Calculated properties

We ran PET-OMat-S (machine-learned potential) on the (11-20) face of SnSi3CGe3 (space group R3m, rhombohedral) (7.6 Å film) and found that its specific surface energy is 1.07 J m⁻². When the (11-20) face of VMo2CrN4 (space group P3m1, trigonal) (6.9 Å film) is calculated with DFT-LDA (remark: doubtful: it includes the strain energy of another functional's geometry), the specific surface energy is 3.15 J m⁻². When the (010) face of SrBiO2Br (space group P21/m, monoclinic) (4.2 Å film) is calculated with DFT-LDA (remark: doubtful: it includes the strain energy of another functional's geometry), the specific surface energy is 0.53 J m⁻². When the (10-10) face of Ca3PdGa3Ge2 (space group P-62m, hexagonal) (6.0 Å film) is calculated with r2SCAN+SOC, the specific surface energy is 1.08 J m⁻².